| crystal | symmetry | system | theory | remark | result |
|---|---|---|---|---|---|
| the transition state of the gas-phase reaction HfCpCl3 + Si(OH)(CH3)(OSiH3)2 → Hf(OSi(CH3)(OSiH3)2)CpCl2 + HCl | - | singlet path; second reactant: a molecular model of a silanol beside a methyl; surface modeled: a low-k organosilicate | ωB97X-D3(BJ) | - | r(H–Cl) for the bond being formed 1.39 Å; Mayer bond order of the forming H-Cl bond 0.72 |
| indium gallium oxide (amorphous, 1 In per 2 Ga) | - | O atom (of those within 4 Å) whose 1s level changes most at an O vacancy holding one H (charge -1; with two electrons trapped on metals) | HSE06 ΔSCF on r²SCAN geometries | not checked against measurements; a learned potential made the glass; some sites may ionize in a larger cell; most sites are probably less stable than at charge +1 | 1σ spread of the O 1s core-level binding-energy shift over 5 sites 0.46 eV |
| amorphous Ta₂O₅ with 4.7×10¹⁴ OH/cm² | - | MoCl5 adsorbed on a full inhibitor layer of aniline (bound by aniline + OH* → C6H6N* + H2O; 3.9 per nm²), 1.27 nm² cell, gas at 10 Pa | transition-state theory on rev-vdW-DF2//r²SCAN+rVV10 | not checked against measurements; its electronic state is in doubt; one patch of a glass that a learned potential made; the adsorbed precursor is ionized, so this holds only at about one per cell; the slab has a lower form; with estimated vibrations | log10 of the equilibrium fractional coverage by the intact molecule at 400 °C, ignoring reactions -8.2 |
| underdense amorphous InGaZnO₄ of density 5.24 g/cm³ | - | In atom (bonded to 5 O; to 6 O without the defect; 2.55 Å from the defect) at an O vacancy holding one H (charge -1; as H on metal; the missing O was bonded to 2 In, 1 Ga and 1 Zn; nearest metals Zn at 1.8 Å, Ga at 1.9 Å, In at 2.0 Å, In at 2.6 Å and In at 3.8 Å) | HSE06 on r²SCAN geometries | such values missed their lab check, which had only other elements; a learned potential made the glass; it may ionize in a larger cell; metals trap two of the electrons, and in HSE06 such forms are almost never as stable as charge +1 | nuclear quadrupole interaction constant C_Q(¹¹⁵In) -255 MHz |
| wurtzite AlN with 8.33% of the anions replaced by P | - | stress-free, Al48P4N44 cell | HSE06 | this method missed its lab check | calculated energy gap (counting any defect levels) 4.6 eV |
| gas-phase reaction AlMe2(OiPr) → AlMe2(OH) + propene | - | - | transition-state theory on PBE0-D3(BJ) | not checked against measurements | decadic logarithm of k∞ in s⁻¹ at a temperature of 200 °C -15.2; decadic logarithm of k∞ in s⁻¹ at a temperature of 300 °C -10.1; decadic logarithm of k∞ in s⁻¹ at a temperature of 400 °C -6.5 |
| rutile TiO2 | P42/mnm | interstitial Cr | r²SCAN with HSE06 band edges | a lower state may be missing; such peaks were too low in GaN | free-to-bound emission peak (radiative electron capture, initial q = +4) 1.41 eV |
| GaCl₃/a-SiO₂ with 4.1 surface OH groups per nm² | - | coverage 0.69 per nm², intact | r²SCAN+rVV10 | one small patch, and a learned potential made the glass; the surface is metastable, as it has a lower form | d_min(Ga_ads-O_surf) 1.99 Å; shortest O-H···Cl hydrogen bond length, from surface H to acceptor Cl 2.29 Å; largest Δd(Ga-Cl) on adsorption 0.091 Å |
| the reaction MoO2I* → MoOI* + O* on Mo(110) precovered with 6.2 O per nm² | - | 1.12 nm² cell | r²SCAN+rVV10//rev-vdW-DF2 | the same calculation in rev-vdW-DF2 missed its lab check on clean surfaces' barriers; the layer rearranges into a higher form than its reference, and a lower one may exist | energy barrier for the surface reaction from the adsorbed initial state 0.29 eV; ETS − E(separately adsorbed products) 1.16 eV |
| CF3 adsorbed on Si(100)-(2×1), with one H on each dimer atom | - | coverage 0.85 per nm², intact | HSE06-D3//r²SCAN+rVV10 | not checked against measurements; at best metastable, as a reacted form is lower in r2SCAN+rVV10; a bond of the surface opens | adsorption energy E_ads (negative = exothermic) -0.79 eV |
| an isolated pair of neutral C and Al atoms | - | lowest electronic state found, spin-unrestricted | scalar-relativistic r²SCAN | - | ⟨S²⟩ at 0.07 Å 0.75; ⟨S²⟩ at 0.1 Å 0.75; ⟨S²⟩ at 0.125 Å 0.75; ⟨S²⟩ at 0.15 Å 0.75; ⟨S²⟩ at 0.2 Å 0.75; ⟨S²⟩ at 0.25 Å 0.76 |
| gallium zinc oxide (amorphous, 1 Ga per 1 Zn) | - | Zn atom (neighbours O at 1.97, 2.00, 2.04, 2.11 and 2.24 Å; nearest metal Ga at 2.86 Å), defect-free, quenched sample 2 | HSE06 ΔSCF on r²SCAN geometries | not checked against measurements; a learned potential made the glass | ΔBE(Zn 2p) relative to the Zn mean in the defect-free film -0.53 eV |
| gas-phase reaction Sn(OiPr)4 → Sn(OH)(OiPr)3 + propene | - | - | transition-state theory on ωB97M(2)//PBE0-D3(BJ) | not checked against measurements | decadic logarithm of k∞ in s⁻¹ at a temperature of 200 °C -12.9; decadic logarithm of k∞ in s⁻¹ at a temperature of 300 °C -8.1; decadic logarithm of k∞ in s⁻¹ at a temperature of 400 °C -4.7 |
| hydroxylated wurtzite ZnO(0001), with 5.6 bridging OH per nm² | - | surface Zn atom (bonded to 5 O; 1.1 Å below the adsorbate-free surface's top heavy atom; one of 2 alike) beside intact adsorbed aniline, coverage 0.92 per nm² | r²SCAN ΔSCF on r²SCAN+rVV10 geometries | the slab has an unscreened polarization field; the slab's own field lowers the top's lines by roughly 0.2 eV against the substrate's; a bond of the surface opens | Zn 2p3/2 chemical shift referenced to the substrate's own Zn 2p3/2 line -0.03 eV; Zn 2p3/2 BE shift from the substrate line (initial-state part only) -0.37 eV |
| gaseous SbHF | - | name: fluorohydridoantimony | B2GP-PLYP-D3(BJ)//ωB97X-D3(BJ) | not checked against measurements | vertical ionization potential 8.68 eV; IE_ad 8.64 eV; vertical EA 1.22 eV; adiabatic EA 1.32 eV; VDE (anion) 1.36 eV |
| reaction of NbCl₅ with SiHCl₃ to form Nb(SiCl₃)Cl₄ and HCl in the gas phase | - | - | r²SCAN-D4//ωB97X-D3(BJ) | not checked against measurements | ΔHr(T = 298 K) 107.8 kJ/mol |